- film of Tl(0001) on Hf(10-11): r2SCAN+rVV10 work per unit area to separate the interface into two free surfaces 2.24 J/m^2, minimum atom–atom distance between film and substrate 2.98 Å, contact potential difference -0.28 eV
- film of rhombohedral Al2O3(0001) on hexagonal MoTe2(0001): r2SCAN+rVV10 work per unit area to separate the interface into two free surfaces 0.47 J/m^2, minimum atom–atom distance between film and substrate 2.94 Å, interfacial dipole energy 0.28 eV
- film of Ti2GaN(0001) on Pd3S(111): r2SCAN+rVV10 work per unit area to separate the interface into two free surfaces 4.67 J/m^2, minimum atom–atom distance between film and substrate 2.44 Å, contact potential difference 0.18 eV
- film of TiAlN2(001) [rock salt (100)] on CdZnTe2(001) [zincblende (100)]: r2SCAN+rVV10 (remark: this method failed a lab check: work of separation) work per unit area to separate the interface into two free surfaces 0.88 J/m^2